Computed values

monoclinic Ga2In6Se5S3 in Pm
functional: PBE+D3(BJ)
reciprocal of the direction-averaged inverse hole effective mass: 0.194 m0

monoclinic In3Ga2ScN6 in C2/m, uniaxial strain ε = +1% along [001]
functional: DFT-PBEsol
reciprocal of the direction-averaged inverse hole effective mass: 0.603 m0
strain energy per atom: 0.987 meV/atom
uniaxial stress σ (positive in tension): 2.908 GPa